DFT results

1. orthorhombic PbC2O4·2H2O (space group Pnma), (100)-oriented surface, terminated by 2 O over 2 H, from the bulk band edges: HSE06 electron affinity χ 2.18 eV
2. cubic rubidium nickel fluoride (space group Pm-3m), (210)-oriented surface, terminated by 0.5 F (out of NiF2) over RbF0.5 (out of RbF) and NiF2, from the bulk band edges: r2SCAN+U electron affinity χ 1.97 eV
3. Cu2MgGeSe4 (space group I-42m), (101) surface, ending in half a plane of Mg over Se, from the bulk band edges: r²SCAN electron affinity χ 4.73 eV
4. orthorhombic SrBr2·H2O (space group Pnma), (100)-oriented surface, terminated by Br over BrH, from the bulk band edges: HSE06 electron affinity χ 2.08 eV
5. monoclinic Ag2Al2Te3Se (space group C2), (001)-oriented surface, terminated by Ag over Te, from the bulk band edges: r2SCAN+rVV10 electron affinity χ 3.74 eV
6. rhombohedral magnesium hexafluorogermanate (space group R-3), (10-11)-oriented surface, terminated by half a plane of Mg over F, from the bulk band edges: r²SCAN electron affinity χ 3.99 eV
7. HP-bismuth oxide, (10-10)-oriented surface, terminated by O over O, from the bulk band edges: r²SCAN electron affinity χ 3.51 eV
8. half-Heusler ScNiSb, (100)-oriented surface, terminated by ScSb over Ni, from the bulk band edges: r²SCAN electron affinity χ 3.35 eV